BeF2 (space group P6222)
functional: SevenNet-0 (machine-learned potential)
relative total energy (P3121 phase taken as zero): 0.24 meV atom⁻¹